[Sn(C₃H₄N₂)(H₂O)₃]²⁺ dissolved in water, distorted seesaw, singlet, ligand bound by 1 ring N, protonated at ring N; ligand, in any protonation state: imidazole by B3LYP-D4/C-PCM with no outer waters -> highest harmonic vibrational frequency 3815 cm-1
hexagonal SiC (P6₃mc), single Shockley stacking fault (3,1) on (0001), 4H, Zhdanov symbol counted toward the Si-face, out-of-plane strain ε⊥ = +3% (tensile), enthalpy at the corresponding fixed stress by PBEsol on r²SCAN geometries -> −eΔφ across the fault, going toward the cation face (φ = electrostatic potential) -0.002 eV
Si–N bond cleavage by F⁻ in the silicon nitride cluster model Si(NH₂)₂(OH)-NH₂ in aqueous solution, 1 M etchant, 3 more waters treated explicitly, associative channel by ωB97M-V/SMD//B3LYP-D4 (remark: this method missed its lab check; ωB97M-V's Si-N barriers are far below those from measured etch rates) -> gas-phase electronic contribution to the activation free energy at 25 °C -69.5 kJ mol⁻¹, continuum solvation contribution to ΔG‡ at 25 °C 54.3 kJ mol⁻¹, ΔZPE‡ at 25 °C 16.1 kJ mol⁻¹, thermal enthalpy term ΔH‡_therm of the Gibbs energy of activation at 25 °C -5.6 kJ mol⁻¹, entropy correction (-TΔS) to the Gibbs activation energy at 25 °C 64.3 kJ mol⁻¹
Cu_4 cluster on Si(110):H with each top-layer Si atom bonded to one H, most stable cluster geometry obtained, surface reaction not included by rev-vdW-DF2 (remark: the same calculation in r2SCAN+rVV10 missed its lab check; rests on an intact structure that is metastable against reacting with the surface) -> energy gain per atom on clustering of isolated adatoms (positive if clustering is favourable) 0.75 eV, E_(N−1) + E1 − EN (adsorbed clusters and isolated adatom) 1.37 eV, ΔE per atom relative to bulk metal 1.50 eV, Eb/n relative to isolated gas-phase atoms (positive = bound) 2.10 eV, E_frag (2 + 2 atoms, fragments adsorbed) 1.32 eV
bare Ir(111), N atom (bonded to 2 C and Ti) of intact adsorbed Ti(NMe2)4, coverage 0.98 per nm² by PBEsol ΔSCF on r²SCAN+rVV10 geometries (remark: its lab check passed, but had no case like this; the hole is probably overscreened in this small cell; a charge-transfer final state, so the main line may lie higher) -> N 1s core-electron binding energy (CEBE) from EF on a scale anchored to one measured line 397.87 eV
orthorhombic YPt₂Si (Pnma), r²SCAN geometry, cell setting with c < b < a by r2SCAN meta-GGA -> ballistic conductance per unit area across the (001) plane 0.346 ×10¹⁵ S/m², ballistic conductance per unit area across the (100) plane 0.247 ×10¹⁵ S/m², ballistic conductance per unit area across the (010) plane 0.361 ×10¹⁵ S/m², ballistic conductance per unit area across the (110) plane 0.299 ×10¹⁵ S/m², ballistic conductance per unit area across the (101) plane 0.310 ×10¹⁵ S/m², ballistic conductance per unit area across the (011) plane 0.331 ×10¹⁵ S/m²
bare (100) face of TiN, surface Ti atom (bonded to 5 N, and to O of the adsorbate; 0.1 Å below the adsorbate-free surface's top heavy atom; one of 2 alike) beside intact adsorbed tBuCOOH, coverage = 0.86/nm2 by r²SCAN on r²SCAN+rVV10 geometries (remark: at best metastable, as a reacted form is lower) -> Bader atomic charge q(Ti) in the electronic ground state 1.87 e, Bader atomic charge q(Ti) in the core-hole final state, hole charge counted 1.49 e, initial-state Ti 2p3/2 CLS range over like atoms (max − min) 0.21 eV
Ga vacancy with added 3 H near the interface of amorphous SiO2 on amorphous InGaZnO4 (model 2), 2.4 Å into the a-InGaZnO₄ from interface 1 by HSE06 hybrid DFT (remark: one site in one model) -> net spin moment, q = +4 2 Bohr magnetons, max. Hirshfeld spin per atom (O, q = +4) 0.96 Bohr magnetons
gas-phase reaction Al(CH3CH(CH3)O)(C2H5)2 → AlH(CH3CH(CH3)O)(C2H5) + C2H4 by rev-vdW-DF2//PBE0-D3(BJ) (remark: the same calculation in ωB97M-V missed its lab check on main-group barriers) -> activation enthalpy at 298 K (one step) 127.8 kJ mol⁻¹
OH-covered β-Ga₂O₃(010) (terminal hydroxyl density 5.8 nm⁻², bridging hydroxyl density 5.8 nm⁻²), Ga atom (in GaHO; bonded to O, and to 4 O of the surface) of the adsorbed product of the step (O)2GaEt* + H2O → (O)2Ga(OH)* + C2H6 (earlier: GaEt3 binds at O-H and loses Et as C2H6, then the grafted group loses Et as C2H6 to another O-H), coverage = 0.73/nm2 by r²SCAN ΔSCF on r²SCAN+rVV10 geometries (remark: its lab check passed, but had no case like this; the product may have lower forms) -> ΔBE(Ga 2p3/2) vs. the substrate peak -0.05 eV, Ga 2p3/2 core-level shift excluding final-state screening, relative to the same line of the substrate -0.43 eV, final-state (screening) contribution to the Ga 2p3/2 binding energy shift from the substrate line 0.38 eV
HCOOH adsorbed on Si0.5Ge0.5(100)-(2×1), with one Cl on each dimer atom, coverage 0.82 per nm², intact by r²SCAN+rVV10 (remark: not checked against measurements; one random arrangement of the alloy) -> adsorption energy (negative if bound) -0.46 eV
a-InGaZnO₄ at a low density of 5.53 g/cm³, In atom (neighbours O at 2.10, 2.13, 2.14 and 2.19 Å; H at 1.83 Å; nearest metal Zn at 2.99 Å; 1.83 Å from the defect) at an O vacancy holding two H (charge +2; as one H on metal and a hydroxyl; the missing O was bonded to 2 In and 2 Zn; nearest metals In at 1.9 Å, In at 2.1 Å, Zn at 2.4 Å, Zn at 3.1 Å and Ga at 3.6 Å) by r2SCAN meta-GGA (remark: such values missed their lab check, which had only other elements; a learned potential made the glass) -> ¹¹⁵In NMR quadrupolar coupling parameter C_Q 106 MHz, asymmetry parameter η of the electric field gradient tensor 0.82